Simulation summary

Holes in In3AlAs4 in P-43m was studied in r2SCAN + spin-orbit coupling (remark: The undoped crystal's own electrons and holes change the coefficient by 10 μV/K or more up to 10¹⁸ per cm³ at 900 K, and the second set's often at heavier doping and lower temperature too. Those values hang on the gap, and on giving electrons and holes the same relaxation time. r2SCAN usually makes a gap too narrow. HSE06 gives these bands a gap of 0.93 eV), where its Seebeck coefficient at 900 K (doping 1e+18 per cm³) equals 306 μV/K, its Seebeck coefficient at 900 K (doping 1e+19 per cm³) equals 466 μV/K, its Seebeck coefficient at 900 K (doping 1e+20 per cm³) equals 280 μV/K and its Seebeck coefficient at 900 K (doping 1e+21 per cm³) equals 125 μV/K. Within HSE06 + spin-orbit coupling, positive charge carriers (holes) in BaZn(CO₃)F₂ in #176 (remark: The holes are so heavy that they may hop rather than move in bands, which the calculation assumes) is found to have a Seebeck coefficient at 600 K (doping 1e+18 per cm³) of 858 μV/K, a Seebeck coefficient at 600 K (doping 1e+19 per cm³) of 660 μV/K, a Seebeck coefficient at 600 K (doping 1e+20 per cm³) of 461 μV/K and a Seebeck coefficient at 600 K (doping 1e+21 per cm³) of 259 μV/K. Within r2SCAN + spin-orbit coupling, electrons in NdZnSbO in P4/nmm (remark: The undoped crystal's own electrons and holes change the coefficient by 10 μV/K or more up to 10¹⁹ per cm³ at 600 K and up to 10¹⁹ at 900 K, and the second set's often at heavier doping and lower temperature too. Those values hang on the gap, and on giving electrons and holes the same relaxation time. r2SCAN usually makes a gap too narrow. In the DFT code and without spin-orbit coupling, HSE06 gives these bands a gap of 0.83 eV) is found to have a highest power factor over relaxation time (300 K) of 5.4 ×10¹⁰ W/(m K² s), a highest power factor over relaxation time (600 K) of 18 ×10¹⁰ W/(m K² s) and a highest power factor over relaxation time (900 K) of 38 ×10¹⁰ W/(m K² s). Within r2SCAN+rVV10, BaSr₄Te₅ in #139 is found to have a highest phonon frequency of 166 cm-1, a highest longitudinal phonon frequency at gamma of 166 cm-1, a mean phonon frequency of 94 cm-1, a Debye temperature of the mean phonon frequency of 180 K, a widest phonon gap of 0 cm-1 and a zero point energy of 17.4 meV/atom. Within r2SCAN+rVV10, SrSn2S4 in Pnma (remark: has imaginary modes) is found to have a most imaginary phonon frequency of -22 cm-1, a highest phonon frequency of 381 cm-1 and a highest longitudinal phonon frequency at gamma of 380 cm-1. Within DFT (r2SCAN), wurtzite boron phosphide is found to have a band gap's slope at 300 K (by thermal expansion) of 0.03 meV/K, a band gap's zero point shift (by thermal expansion) of 36 meV and a band gap's shift at 300 K (by thermal expansion) of 38 meV. Within DFT (r2SCAN), LiMgPO4 in Pnma is found to have a rms displacement along one axis at 0 K (Li) of 0.091 Å, a rms displacement along one axis at 0 K (Mg) of 0.050 Å, a rms displacement along one axis at 0 K (P) of 0.039 Å and a rms displacement along one axis at 0 K (O) of 0.055 Å. Cd₄BeSe₅ in #82 was studied in r2SCAN+rVV10 and r2SCAN (remark: signs depend on the cell's orientation), where its piezoelectric strain coefficient (d14) equals 6.1 pC/N, its piezoelectric strain coefficient (d15) equals 4.0 pC/N, its piezoelectric strain coefficient (d31) equals 2.5 pC/N and its piezoelectric strain coefficient (d36) equals 5.5 pC/N.